First-principles data

Within r²SCAN+rVV10 shifted to the HSE06 gap, Sr₂Cu₂ThSe₅ (C2/m) is found to have a calculated E_onset − Eg of 0.20 eV, a photon energy hν at the 10 per micron onset of direct absorption of 2.99 eV, an α_dir(589 nm) of 3.1 per μm and a theoretical maximum power conversion efficiency of a 0.5 μm thick solar cell from direct absorption of 23.8 %.
ScInSn₂ (P4/mmm) was studied in r2SCAN, where its Bader volume averaged over Sc sites equals 13.2 Å^3, its Bader volume averaged over In sites equals 24.7 Å^3 and its Bader volume averaged over Sn sites equals 30.1 Å^3.
Rh₃Pt₂B₂ (C2/m) was studied in r2SCAN, where its saturation magnetization equals 0.064 T and its spin polarization ratio at the Fermi level equals -11 %.
Within HSE06, NaYP4O12 (P21/c) is found to have a calculated Eg^dir of 7.72 eV and a bandgap calculated with spin–orbit coupling (SOC) of 7.72 eV.